Calculated properties

When an unsupported (10-10) film with a thickness of 1.17 nm, made of Ru (space group P6_3/mmc) (10 atomic layers, both faces Ru-terminated and cut 0.78 Å above the next layer, with 8.7 F atoms/nm² adsorbed in an ordered layer on the top face) is calculated with RPBE on rescaled r²SCAN geometries (remark: functionals differ widely on its moments), the DOS at EF per conductor atom is 1.25 states/(eV atom).
When a surface O atom (bonded to Si, and to Hf of the adsorbate; 0.3 Å below the adsorbate-free surface's top heavy atom) beside the adsorbed product of the step O-Hf(OEt)3* → O-HfH(OEt)2* + MeCH=O (earlier: Hf(OEt)4 monomer binds at O-H and loses OEt as EtOH) on (101) face of alpha-cristobalite SiO2 carrying 4.9 hydroxyls per square nanometre as single silanols (coverage 0.61 per nm²) is calculated with r²SCAN on r²SCAN+rVV10 geometries (remark: the product may have lower forms), the ground-state QTAIM charge of O is -1.47 e and the final-state Bader charge of O, including the core-hole charge is -0.83 e.
When a C atom (bonded to 2 H, O and C) of intact adsorbed EtOH on clean, dimerized Si0.5Ge0.5(100) with p(2x2) dimer buckling (coverage 0.82 per nm²) is calculated with r²SCAN on r²SCAN+rVV10 geometries (remark: one random arrangement of the alloy), the ground-state QTAIM charge of C is 0.42 e.
We ran optB88-vdW//rev-vdW-DF2 on dissociation of adsorbed CH into C and H adatoms on the Al-terminated NiAl(100) surface (remark: not checked against measurements) and found that its reaction energy with each species adsorbed separately is -0.16 eV.
We ran r²SCAN on r²SCAN+rVV10 geometries on a Cl atom (bonded to Mo, and to Si of the surface; one of 4 alike) of intact adsorbed MoCl5 on clean (100) surface of silicon with p(2×2) ordering of buckled dimers (coverage 0.85 per nm²) (remark: may be in another magnetic state; at best metastable, as a reacted form is lower) and found that its ground-state QTAIM charge of Cl is -0.68 e and its range (max − min) of Cl 2p3/2 shifts over like atoms in the initial-state approximation is 0.10 eV.
We ran HSE06 on B on Si's site next to Mg on Si's site in 4H-SiC (space group P63mc) (4H polytype, charge 0, spin 3/2, on the quasi-cubic site of Si and the quasi-cubic site of Si, about C1 symmetry, nucleus: Mg with 4 C at 2.12 to 2.16 Å, part of the defect, 2.12 Å from the atom with the most spin) (remark: the ground state is unsure; the isotropic part lacks core polarization) and found that its magnesium-25 hyperfine interaction along the principal axis of weakest coupling is 7.36 MHz, its ²⁵Mg HFC principal component Aii (middle in magnitude) is 8.21 MHz and its principal value of A(²⁵Mg) with the greatest magnitude is 8.43 MHz.
When the gas-phase ligand exchange Hf(N(CH3)2)3Cp + BH3 → HfH(N(CH3)2)2Cp + BH2N(CH3)2 is calculated with PBE0-D3(BJ)//ωB97X-D3(BJ) (remark: not checked against measurements), the reaction enthalpy ΔHr (298 K) is -85.6 kJ mol⁻¹.
We ran rev-vdW-DF2 on CH3CH2I adsorbed on Mo(110) precovered with 5.3 Br per nm² (1.12 nm² cell) and found that its d(I_ads–Mo_surf), shortest is 2.83 angstrom, its length of the C–H bond in the adsorbed state is 1.10 angstrom, its C-C bond length of the adsorbed species is 1.51 angstrom and its length of the C–I bond in the adsorbed state is 2.29 angstrom.
When a surface Si atom (bonded to 4 Ni and Si, and to Ta of the adsorbate; 0.1 Å above the adsorbate-free surface's top heavy atom) beside reacted TaF5 (split into F4Ta (on Si) and F (on Si)) on bare Pnma-NiSi(010) (shortest cell edge along b) (coverage 0.89 per nm²) is calculated with r²SCAN ΔSCF on r²SCAN+rVV10 geometries (remark: its lab check passed, but had no case like this; the thin slab distorts; the surface is metastable, as it has a lower form; other products may be lower), the Si 2p3/2 binding energy (referenced to the Fermi level, calibrated to one measured line) is 98.88 eV, the ΔEB(Si 2p3/2) relative to the substrate line is -0.69 eV, the initial-state contribution to the substrate-referenced silicon 2p3/2 binding-energy shift is -0.74 eV and the final-state contribution to the Si 2p3/2 core-level shift relative to the substrate peak is 0.05 eV.
We ran LDA on Sr-substituted rocksalt CaO (8 Sr_Ca per 16-f.u. cell) (one quasi-random cell, stress-free, space group P1, pseudocubic axes a ≤ b ≤ c) (remark: not checked against measurements) and found that its lattice parameter along the a axis is 4.897 angstrom, its unit-cell dimension b is 4.898 angstrom, its unit cell parameter c is 4.898 angstrom, its V/Z is 29.38 Å³ and its largest departure of a unit-cell angle from 90° is 0.1 °.
We ran HSE06 on Ca replacing Al in ordered AlSb0.5As0.5 (space group P-4m2) (an ordered alloy) and found that its nearest-neighbour Ca–As distance, charge state +1 is 2.78 angstrom, its Ca off-site displacement, q = +1 is 0.50 angstrom, its nearest-neighbour Ca–As distance, charge state 0 is 2.75 angstrom, its Ca off-site displacement, q = 0 is 0.50 angstrom, its nearest-neighbour Ca–As distance, charge state -1 is 2.76 angstrom and its Ca off-site displacement, q = -1 is 0.41 angstrom.
We ran DD-PBE0 on HSE06 geometries on a complex of N replacing O and Sr replacing Zr in monoclinic ZrO2 (space group P2_1/c) (charge +2, spin 1/2, on the O site with 3 Zr at a mean 2.09 Å, about C1 symmetry, nucleus: Zr with 7 O at 2.01 to 2.32 Å and 1 N at 2.63 Å, 2.63 Å from the atom with the most spin) (remark: the isotropic part lacks core polarization) and found that its anisotropic component (A∥ − A_iso)/2 of the ⁹¹Zr hyperfine tensor is -1.07 MHz.
When solid Nd(C5H4SiMe3)3 (C5H4SiMe3 has SMILES C[Si](C)(C)c1cc[cH-]c1) (molecular crystal, space group Pbca, 8 formula units per primitive cell) is calculated with r²SCAN-D4//rev-vdW-DF2 (remark: the same calculation in rev-vdW-DF2 missed its lab check on differences between like compounds), the static sublimation energy without vibrational contributions is 128.9 kJ mol⁻¹, the subl. enthalpy (298 K, ΔE_static − 2RT approximation) is 124.0 kJ mol⁻¹ and the change in D4 dispersion energy on sublimation (static, gas minus crystal) is 95.0 kJ mol⁻¹.
We ran rev-vdW-DF2 on the band of the C-H stretch of CH bonded to two C and Rh (the higher in wavenumber of 2 such; 4 modes per cell) at the reacting site after the step RuCp2 → Ru(C5H5)* + C5H5* on pristine Rh(111) (1.0 nm² cell) (remark: such values missed their lab check in r2SCAN+rVV10; the product may have lower forms) and found that its intensity-weighted mean harmonic frequency is 3085 cm^-1.
When a complex of Mg replacing Hf and Ti replacing Hf in monoclinic HfO2 (space group P2_1/c) (charge -1, spin 1/2, about C1 symmetry, nucleus: Mg with 6 O at 2.09 to 2.28 Å, part of the defect, 2.16 Å from the atom with the most spin) is calculated with HSE06 (remark: this charge is never the stable one; the isotropic part lacks core polarization), the magnesium-25 hyperfine interaction along the principal axis of weakest coupling is 1.68 MHz, the ²⁵Mg HFC principal component Aii (middle in magnitude) is 2.45 MHz and the principal value of A(²⁵Mg) with the greatest magnitude is 2.46 MHz.
When wurtzite Zn0.67Mg0.33O with Ga on 8.33% of the cation sites and compensating vacancies on 4.17% of the cation sites (stress-free, one quasi-random Zn26Mg16Ga4O48 cell) is calculated with HSE06 on r²SCAN+rVV10 geometries (remark: this method missed its lab check), the computed band-gap energy (counting any defect levels) is 2.76 eV.
When atomic H adsorbed on Ni-terminated δ-Ni2Si(100) (axes b < a < c) precovered with 11.5 H per nm² (1.05 nm² cell) is calculated with optB88-vdW//rev-vdW-DF2 (remark: the same calculation in rev-vdW-DF2 missed its lab check on clean surfaces), the ΔE_form, H2(g) reference is 0.16 eV and the ΔΔE_ads vs. clean surface (positive = weaker binding) is 0.38 eV.
When Nb_4 cluster supported on a WSe2 monolayer (lowest form found, unreacted with the surface) is calculated with r²SCAN+rVV10 (remark: this method missed its lab check; the intact adatom is only metastable), the binding energy per atom relative to isolated adatoms (positive = bound) is 2.06 eV and the ΔE for detaching one adatom to infinite separation on the surface is 3.08 eV.
When SiBrCl* → SiCl* + Br* on Si-terminated ZrSi2(021) (c < a < b) is calculated with harmonic transition-state theory on RPBE//rev-vdW-DF2, the log10 of the forward rate constant in s⁻¹ at 200 °C is 8.3, the log10 of the forward rate constant in s⁻¹ at 300 °C is 9.0, the log10 of the forward rate constant in s⁻¹ at 400 °C is 9.5 and the log10 of the reverse rate constant in s⁻¹ at 300 °C, per site at unit coverages is 1.5.
We ran ωB97X-D3(BJ) on the transition state of the gas-phase protolysis RuCp2 + CH3CH2OH → Ru(CH3CH2O)Cp + CpH (singlet path) and found that its absolute value of the imaginary frequency is 1070 cm^-1 and its q_Hirshfeld (first reactant fragment) is 0.11 e.
We ran HSE06 on an interstitial Rh atom in β-Si3N4 (space group P6_3/m) (charge +2, spin 1/2, about Ci symmetry, nucleus: Si with 4 N at 1.70 to 1.78 Å, 2.84 Å from the atom with the most spin, mean of 2 alike) (remark: the isotropic part lacks core polarization) and found that its ²⁹Si isotropic hyperfine coupling constant is 2.96 MHz and its axial spin-dipolar term b of the ²⁹Si A-tensor (A∥ = a_iso + 2b) is -0.56 MHz.
When the gas-phase dissociation Ga(SiMe3)Cl2 → GaCl2 + SiMe3 is calculated with CCSD(T)//ωB97X-D3(BJ) (remark: not checked against measurements), the D_0 is 3.19 eV.
When an N atom (bonded to 2 C and Hf, and to Ti of the surface; one of 3 alike) of intact adsorbed Hf(NEtMe)4 on pristine TiN (100) facet (coverage 0.56 per nm²) is calculated with r²SCAN ΔSCF on r²SCAN+rVV10 geometries (remark: not checked against measurements), the initial-state part of the N 1s shift (relative to N bonded to 2 C and Hf in gaseous Hf(NEtMe)4, after adding the adsorbate-free surface's work function) is 0.95 eV.
When an O atom (bonded to 1 In, 1 Ga and 1 Zn; 3.31 Å from the defect) at an O vacancy holding two H (charge +2; as one H on metal and a hydroxyl; the missing O was bonded to 2 In and 2 Zn; nearest metals In at 1.9 Å, Zn at 2.1 Å, Zn at 2.2 Å, Ga at 3.1 Å and In at 3.2 Å) in amorphous mixed oxide of indium, gallium and zinc in the atomic proportions 1:1:4 is calculated with r²SCAN (remark: such values missed their lab check; a learned potential made the glass), the ¹⁷O quadrupolar coupling constant C_Q is 2.53 MHz and the electric-field-gradient (EFG) asymmetry η is 0.16.
We ran binary-encounter-Bethe (BEB) theory on Hartree-Fock orbitals with an ωB97M-V threshold on gaseous AsH(NEt2)2 (name: bis(diethylamino)arsine) (remark: not checked against measurements) and found that its 50 eV total electron ionisation (EI) cross-section is 27.9 Å², its 70 eV total electron ionisation (EI) cross-section is 29.6 Å², its 100 eV total electron ionisation (EI) cross-section is 28.8 Å², its 200 eV total electron ionisation (EI) cross-section is 22.8 Å², its 500 eV total electron ionisation (EI) cross-section is 13.3 Å² and its 1000 eV total electron ionisation (EI) cross-section is 8.04 Å².
When the reaction N2H4 → NH2* + NH2* (dissociative adsorption) on pristine Ni(111) surface (0.83 nm² cell) is calculated with RPBE//r²SCAN+rVV10 (remark: r2SCAN+rVV10 missed its lab check on barriers), the Ea from the adsorbed state is 0.51 eV, the energy of the transition state above the separated reactants is 0.17 eV and the activation energy of the reverse reaction is 1.83 eV.
When a Zn atom (bonded to 4 O; 3.88 Å from the defect) at an O vacancy (charge 0; the missing O was bonded to 4 Zn; nearest metals Zn at 1.4 Å, Zn at 1.6 Å, Zn at 1.7 Å, Zn at 2.3 Å and Zn at 3.1 Å) in amorphous ternary oxide containing indium and zinc in a mole ratio of 1 to 2 is calculated with LAK on r²SCAN geometries (remark: such values missed their lab check; a learned potential made the glass), the ⁶⁷Zn quadrupolar coupling constant C_Q is 34.5 MHz.
We ran rev-vdW-DF2 on HfH(NH2)* dissociation into HfH* and NH2* on the Hf/N-terminated HfN(100) surface and found that its dTS(Hf-N), breaking bond is 3.14 angstrom, its imaginary frequency of the transition state (magnitude, rigid slab) is 148 cm^-1, its net adsorbate charge at the transition state from Bader analysis is -0.62 e and its ZPE correction to Ea,fwd is 0.00 eV.
When the reaction Si-O + H2 → Si-H + H-O of one molecule with one Si-O bond in amorphous phase of Hf2Si2O5N2 (at one 1.66 Å bond picked as typical, with the attacked Si bonded to 2 O and 2 N, and the leaving O to 1 Si and 2 Hf at angles of 92° and 97° to the bond) is calculated with r²SCAN+rVV10 (remark: this method missed its lab check on reaction energies; a learned potential made the glass; other bonds change too; the search is unsure in glasses with a metal), the reaction Gibbs energy at 25 °C and 1 bar partial pressure of each gas is 2.41 eV, the reaction Gibbs energy at 400 °C and 1 bar partial pressure of each gas is 2.92 eV and the reaction Gibbs energy at 900 °C and 1 bar partial pressure of each gas is 3.61 eV.
When an unsupported (112) film with a thickness of 1.13 nm, made of NbAs (space group I4_1md) (10 atomic layers, unlike faces with the top one Nb-terminated, with 3.2 Cl atoms/nm² adsorbed in an ordered layer on the top face) is calculated with r²SCAN (remark: not checked against measurements; magnetic here, unlike the bulk, perhaps spuriously), the E_ads per Cl atom (vs. ½ Cl2, negative = exothermic, ZPE excluded) is -3.28 eV.
When interstitial F in InGaZnO4 (space group P2/m) (Ga and Zn ordered in rows, charge +2, spin 3/2, about Cs symmetry, nucleus: In with 6 O at 2.14 to 2.25 Å, 7.38 Å from the atom with the most spin, mean of 2 alike) is calculated with DD-PBE0 on HSE06 geometries, the N↑ − N↓ in the atom's Voronoi cell is -0.001 electrons.
When W on Si's site near the interface of pseudomorphic Si0.75Ge0.25 on Si(001) (2.1 Å into the Si0.75Ge0.25 from interface 1, at a site bonded to 4 Si) is calculated with HSE06 (remark: one site in one model), the defect transition level above the valence band of Si0.75Ge0.25 for charge -1 → 0, without lattice relaxation after the transition is 0.75 eV, the E_relax after vertical transition (-1 → 0) is 0.05 eV and the ΔQ = (Σ mi ΔR_i²)^½ between charge states 0 and -1 is 0.6 amu^½ Å.